Calculated properties

At the r2SCAN+rVV10 level, Sn5PbAs6 in Cm shows a volume of 28.1 Å³/atom.